Computed values

cluster of 2 Ta atoms on α-cristobalite SiO2(101) terminated by 2.4 OSi(CH3)3 and 2.4 OH groups per square nanometer, most stable structure located, not reacted with the substrate by r2SCAN+rVV10 (remark: this method missed its lab check; an atom lies within the surface; may include a change of the surface itself; rests on an intact structure that is metastable against reacting with the surface; the flat form isn't level) → E_b/n relative to isolated adatoms (positive = attractive) 2.31 eV, single-atom removal energy, referenced to an isolated adatom on the surface 4.62 eV